Calculated properties

La4NSe2Te [Cmcm, no. 63] was studied in r2SCAN+rVV10, where its absorption cross section per particle volume (C_abs/V) for a small sphere immersed in water, 400 to 700 nm equals 14 μm²/μm³ and its absorption cross section per particle volume (C_abs/V) for a small sphere immersed in water, 700 to 1350 nm equals 18 μm²/μm³.
GaGe4Pt3Y2 [P-4m2, no. 115] was studied in r²SCAN, where its absorption cross section per particle volume (C_abs/V) for a small sphere immersed in water, 400 to 700 nm equals 14 μm²/μm³ and its absorption cross section per particle volume (C_abs/V) for a small sphere immersed in water, 700 to 1350 nm equals 5.9 μm²/μm³.
Within r²SCAN, Cu2SnTi [P6_3/mmc, no. 194] is found to have an absorption cross section per particle volume (C_abs/V) for a small sphere immersed in water, 400 to 700 nm of 12 μm²/μm³ and an absorption cross section per particle volume (C_abs/V) for a small sphere immersed in water, 700 to 1350 nm of 3.7 μm²/μm³.
Within r2SCAN+rVV10, Au2Sb2Sr [P4/nmm, no. 129] is found to have an absorption cross section per particle volume (C_abs/V) for a small sphere immersed in water, 400 to 700 nm of 16 μm²/μm³ and an absorption cross section per particle volume (C_abs/V) for a small sphere immersed in water, 700 to 1350 nm of 7.1 μm²/μm³.
PtSi3Y [P2/m, no. 10] was studied in r²SCAN, where its absorption cross section per particle volume (C_abs/V) for a small sphere immersed in water, 400 to 700 nm equals 13 μm²/μm³ and its absorption cross section per particle volume (C_abs/V) for a small sphere immersed in water, 700 to 1350 nm equals 6.0 μm²/μm³.
PtTc3 [P6_3/mmc, no. 194] was studied in r²SCAN, where its absorption cross section per particle volume (C_abs/V) for a small sphere immersed in water, 400 to 700 nm equals 5.1 μm²/μm³ and its absorption cross section per particle volume (C_abs/V) for a small sphere immersed in water, 700 to 1350 nm equals 2.7 μm²/μm³.
NiSbSr [P6_3/mmc, no. 194] was studied in r2SCAN+rVV10, where its absorption cross section per particle volume (C_abs/V) for a small sphere immersed in water, 400 to 700 nm equals 27 μm²/μm³ and its absorption cross section per particle volume (C_abs/V) for a small sphere immersed in water, 700 to 1350 nm equals 8.8 μm²/μm³.
Cu5La4Pt2 [P2/m, no. 10] was studied in r²SCAN, where its absorption cross section per particle volume (C_abs/V) for a small sphere immersed in water, 400 to 700 nm equals 19 μm²/μm³ and its absorption cross section per particle volume (C_abs/V) for a small sphere immersed in water, 700 to 1350 nm equals 6.2 μm²/μm³.
GaGe2Rh [Cmcm, no. 63] was studied in r²SCAN, where its absorption cross section per particle volume (C_abs/V) for a small sphere immersed in water, 400 to 700 nm equals 9.5 μm²/μm³ and its absorption cross section per particle volume (C_abs/V) for a small sphere immersed in water, 700 to 1350 nm equals 3.4 μm²/μm³.
AlAuCuPd [F-43m, no. 216] was studied in r²SCAN, where its absorption cross section per particle volume (C_abs/V) for a small sphere immersed in water, 400 to 700 nm equals 39 μm²/μm³ and its absorption cross section per particle volume (C_abs/V) for a small sphere immersed in water, 700 to 1350 nm equals 0.80 μm²/μm³.
Ca2Pd3Y2 [R-3m, no. 166] was studied in r²SCAN, where its absorption cross section per particle volume (C_abs/V) for a small sphere immersed in water, 400 to 700 nm equals 36 μm²/μm³ and its absorption cross section per particle volume (C_abs/V) for a small sphere immersed in water, 700 to 1350 nm equals 6.5 μm²/μm³.
Al2Ni4Zr3 [C2/m, no. 12] was studied in r²SCAN, where its absorption cross section per particle volume (C_abs/V) for a small sphere immersed in water, 400 to 700 nm equals 16 μm²/μm³ and its absorption cross section per particle volume (C_abs/V) for a small sphere immersed in water, 700 to 1350 nm equals 5.1 μm²/μm³.
Within r²SCAN, Sc4Ag3Al [P4/mmm] is found to have an absorption cross section per particle volume (C_abs/V) for a small sphere immersed in water, 400 to 700 nm of 24 μm²/μm³ and an absorption cross section per particle volume (C_abs/V) for a small sphere immersed in water, 700 to 1350 nm of 7.8 μm²/μm³.
Within r²SCAN, Au2GaAl [R3m] is found to have an absorption cross section per particle volume (C_abs/V) for a small sphere immersed in water, 400 to 700 nm of 11 μm²/μm³ and an absorption cross section per particle volume (C_abs/V) for a small sphere immersed in water, 700 to 1350 nm of 2.2 μm²/μm³.
Within r2SCAN+rVV10, CaSbSn2 [P4/mmm, no. 123] is found to have an absorption cross section per particle volume (C_abs/V) for a small sphere immersed in water, 400 to 700 nm of 11 μm²/μm³ and an absorption cross section per particle volume (C_abs/V) for a small sphere immersed in water, 700 to 1350 nm of 2.0 μm²/μm³.
AlPt2SrTi [I-4m2, no. 119] was studied in r²SCAN, where its absorption cross section per particle volume (C_abs/V) for a small sphere immersed in water, 400 to 700 nm equals 17 μm²/μm³ and its absorption cross section per particle volume (C_abs/V) for a small sphere immersed in water, 700 to 1350 nm equals 6.3 μm²/μm³.